Computed values

MnTiSb2O8 (space group Cmmm, No. 65) | r2SCAN+U and HSE06 | static dielectric constant ε_0 19.0
Mn3FeB4 (space group Pm, No. 6) | GGA-PBEsol | electron-phonon coupling strength in the minority spin channel 0.43 | λ_tr (minority spin) 0.45